DFT results

With r2SCAN on r2SCAN+rVV10 geometries, we obtain for a surface O atom (bonded to Si, and to Si of the adsorbate; 0.1 Å above the adsorbate-free surface's top heavy atom) beside the adsorbed product of the step O-SiH(NMe2)2* + H → O-Si(NMe2)2* + H2 (earlier: SiH(NMe2)3 binds at O-H and loses NMe2 as HNMe2) on α-cristobalite SiO2(101) slab with single (Q3) silanols at a coverage of 4.9 nm⁻² (coverage 0.61 per nm²) (remark: the product may have lower forms) a ground-state partial charge on O from Bader analysis of -1.63 e and an O Bader charge (core-hole state, incl. hole charge) of -0.92 e.

Calculations on C on O's site next to N on O's site in monoclinic HfO2 (P21/c) (charge 0, spin 1/2, on the O site with 4 Hf at a mean 2.20 Å and the O site with 3 Hf at a mean 2.08 Å, about C1 symmetry) with HSE06 (remark: this charge is never the stable one) yield a total spin population on the C atoms of 0.59 electrons, a total spin population on the Hf atoms of 0.12 electrons, a total spin population on the N atoms of 0.16 electrons and a total spin population on the O atoms of 0.14 electrons.

Calculations on vacancy-assisted Mn migration in cubic HfN (hafnium nitride) (Fm-3m, #225) (on Hf's site, paired with a vacancy of Hf) with r²SCAN yield a QTAIM (Bader) net atomic charge of Mn at the saddle point of 0.92 e, a m_Mn at the TS of 3.46 μB, a transition-state relaxation volume of 2.2 Å³, a nearest manganese-nitrogen distance at the transition state of 2.06 Å and a nearest manganese-hafnium distance at the transition state of 2.67 Å.

Calculations on CH2F2 on the (211) surface of iridium with detailed balance with unit sticking on optB88-vdW//rev-vdW-DF2 (remark: the same calculation in rev-vdW-DF2 missed its lab check on binding energies) yield a desorption rate constant at 200 °C, log10(k/s⁻¹) of 11.8, a desorption rate constant at 300 °C, log10(k/s⁻¹) of 12.2 and a desorption rate constant at 400 °C, log10(k/s⁻¹) of 12.5.

Calculations on a Si₂Ge≡Si• defect at a HfO2/SiO2 dielectric on Si0.5Ge0.5(001) pseudomorphic to Si (0.6 Å into the Si0.5Ge0.5 from interface 1, the upper (001) face of Si0.5Ge0.5 against SiO2) with HISS (remark: one site in one model; the same calculation in HSE06 failed its lab check on Si and SiC) yield a (0/-1) charge transition level above the VBM of Si0.5Ge0.5 of 0.61 eV.

Calculations on 4-atom aluminum cluster on the (0001) surface of ruthenium (lowest form found, unreacted with the surface) with RPBE (remark: the same calculation in r2SCAN+rVV10 missed its lab check; a larger cell may hold a lower, longer shape) yield a per-atom dissociation energy of the supported cluster into isolated adatoms of 0.16 eV, an energy cost of splitting off one atom as an isolated adatom of 0.15 eV, an energy per atom relative to the bulk metal of -0.74 eV, an E_b/n relative to isolated gas-phase atoms (positive = bound) of 3.90 eV and a splitting energy into 2-atom + 2-atom adsorbed clusters of 0.62 eV.

Calculations on the dissociation of adsorbed SiCl into adsorbed Cl and adsorbed Si on the Si-terminated NiSi2(111) surface with rev-vdW-DF2 (remark: not checked against measurements) yield a surface reaction energy ΔE, each adsorbate in its own cell of -0.56 eV.

With RPBE on rescaled rev-vdW-DF2 geometries, we obtain for one S atom filling a single Al vacancy 2.2 Å beneath the Al/Ir-terminated (110) facet of IrAl (remark: the same calculation in rev-vdW-DF2 missed its lab check on pure metals) an E_sub (S from H2S(g) − H2(g), Al to Al(s)) of 3.89 eV and an energy of the impurity at this site relative to the same kind of site 4.4 Å deep (negative means more stable here) of -0.76 eV.

With BEEF-vdW on rescaled rev-vdW-DF2 geometries, we obtain for interstitial F in the subsurface of Si-terminated CoSi2(111) (2.0 F atoms/nm², most stable site up to 2.58 Å deep) (remark: the same calculation in rev-vdW-DF2 missed its lab check on pure metals; the thin clean slab is slightly more stable with its upper planes slid) a fluorine incorporation energy for μ_F = E(HF) − ½ E(H2) (gas-phase references, negative if exothermic) of 2.58 eV and an energy with respect to surface-adsorbed F of 3.76 eV.

With LAK on r2SCAN geometries, we obtain for an O atom (bonded to 2 In and 1 Ga; 3.34 Å from the defect) at interstitial H (charge -1; as a hydroxyl; nearest metals Zn at 2.4 Å, Ga at 2.4 Å, Ga at 2.5 Å, In at 2.7 Å and Zn at 2.7 Å) in a-InGaZnO4 (cooling rate 270 K/ps) (remark: such values missed their lab check; a learned potential made the glass; the structure isn't a minimum in HSE06; it may ionize in a larger cell; metals trap two of the electrons, and in HSE06 such forms are almost never as stable as charge +1) a ¹⁷O QCC (C_Q) of 5.24 MHz.

Calculations on interstitial Li in diamond cubic Si (Fd-3m) (in its lowest form at each charge) with HSE06 yield a one third of the trace of the isotropic elastic dipole tensor, Tr(P)/3, in the +1 charge state with the Fermi energy at the valence-band edge (positive if the defect expands the lattice) of 3.8 eV.

Calculations on gaseous PtCl2(tmeda) (tmeda: tetramethylethylenediamine) with ωB97M-V//PBE0-D3(BJ) yield a ground-state spin multiplicity of 1.

With CCSD(T)//ωB97X-D3(BJ), we obtain for the gas-phase dissociative ionization e⁻ + AsH(NHMe)2 → As(NHMe)2 + H⁺ + 2 e⁻ (remark: not checked against measurements) a thermodynamic threshold (T = 0 K) of 16.57 eV.

Calculations on the etch step (*Ge)3GeCl + MeOH(g) → (*Ge)3Ge(OCH3) + HCl(g) (MeOH replacing Cl) on chlorine-terminated germanium (111) with one Ge-Cl bond per top-layer atom (1.25 nm² cell) with rev-vdW-DF2//r2SCAN+rVV10 (remark: r2SCAN+rVV10 missed its lab check on barriers) yield a reaction barrier measured from the adsorbed initial state of 0.99 eV, a transition-state energy minus the sum of the isolated reactant energies of 0.81 eV, a reverse barrier from the adsorbed products of 0.55 eV and an overall energy barrier (largest increase from any state to a subsequent one, including desorption) of 0.99 eV.

With rev-vdW-DF2, we obtain for supported Ru_6 cluster on bare β-phase Si3N4(0001) (unreacted with the surface) (remark: the same calculation in r2SCAN+rVV10 missed its lab check; the surface is metastable, as it has a lower form) an energy of the heaped or upright form less the flat-lying form of 0.65 eV.

Calculations on an O atom (bonded to 1 In, 1 Ga and 2 Zn; 2.95 Å from the defect) at an O vacancy holding one H (charge +1; as H on metal; the missing O was bonded to 1 In, 1 Ga and 1 Zn; nearest metals Ga at 2.0 Å, Zn at 2.3 Å, In at 2.7 Å, Zn at 3.3 Å and Zn at 3.5 Å) in a-InGaZnO (In:Ga:Zn = 1:3:6) with r²SCAN (remark: not checked against measurements; a learned potential made the glass; includes a lasting rearrangement of the glass; without the cell's charged background, about 0.2 eV higher per unit of positive charge; with the core hole its sign may differ) yield an O 1s BE shift (initial state only) vs. mean O BE of the defect-free film of 0.27 eV and an initial-state contribution to the O 1s binding energy shift, referenced to the same atom with no defect present of 0.27 eV.

Calculations on a N dopant on an O site in hexagonal La2O3 (P-3m1, #164) (in its lowest form at each charge) with HSE06 (remark: the supercell may bias an open shell's anisotropy; not checked against measurements) yield a lowest principal value of the force dipole tensor at defect charge q = 0 (positive when it dilates the crystal) of 2.1 eV, a P_2 (q = 0), elastic dipole tensor eigenvalue with P_1 ≤ P_2 ≤ P_3 (positive for expansion) of 2.9 eV and an elastic dipole tensor, max. principal value (q = 0, > 0 for expansion) of 2.9 eV.

Calculations on a full inhibitor layer of chlorotrimethylsilane (bound by SiMe3Cl → SiC3H9* + Cl*) on bare TiN(100) (1.78 nm² cell, 2.2 molecules per nm²) with r2SCAN+rVV10 (remark: its electronic state is in doubt) yield a mean Si-Ti bond length to the surface of 2.66 Å, a mean Bader (QTAIM) charge of a molecule's largest adsorbed fragment of -0.25 e and a dipole moment change per cell with respect to the uninhibited surface (positive end outward = positive) of -1.74 e Å.

With PBEsol, we obtain for O diffusion along the Σ3 (112)[1-10] symmetric tilt grain boundary in bcc Mo (remark: the same calculation in r2SCAN missed its lab check) an energy of substitutional O above the most favourable O configuration there of 1.47 eV and an excess energy of O on an interstitial site over the most favorable O configuration there of 0.00 eV.

With r2SCAN+rVV10, we obtain for GaN (wurtzite), B content 16.7% of cation sites ((0001) film at +2% biaxial strain, one quasi-random Ga40B8N48 cell) an average Bader charge of Ga of 1.66 e, an average Bader charge of B of 2.22 e and an average Bader charge of N of -1.75 e.

With optB86b-vdW on r2SCAN geometries, we obtain for vacancy-assisted La migration in tetragonal WSi2 (tungsten silicide) (I4/mmm, #139) (on Si's site, paired with a vacancy of Si, rich limits set by the pure elements or spontaneous vacancies, ignoring other compounds) (remark: the same calculation in r2SCAN missed its lab check; may not be converged with the cell's size; an upper bound; diffusion in real samples may be far faster) an activation energy for diffusion including vacancy formation in the tungsten-rich limit of 1.03 eV and an activation energy for diffusion including vacancy formation in the silicon-rich limit of 1.49 eV.

With ωB97M-V//ωB97X-D3(BJ), we obtain for the gas-phase dissociation RuCp2⁺ → RuCp⁺ + Cp (remark: not checked against measurements) a 0 K dissociation energy of 4.45 eV.

With PBEsol, we obtain for substitutional Co in Al (remark: this method missed its lab check) a diagonal component of the isotropic elastic dipole tensor, P_11 = P_22 = P_33 (positive for lattice expansion) of -6.7 eV.

With scalar-relativistic r2SCAN, we obtain for an isolated system of one neutral nitrogen atom and one neutral calcium atom (lowest electronic state found, spin-unrestricted) a ⟨S**2⟩ at r = 0.35 Å of 0.75, a ⟨S**2⟩ at r = 0.4 Å of 0.75, a ⟨S**2⟩ at r = 0.45 Å of 0.75, a ⟨S**2⟩ at r = 0.6 Å of 0.75, a ⟨S**2⟩ at r = 0.7 Å of 0.75 and a ⟨S**2⟩ at r = 0.8 Å of 0.75.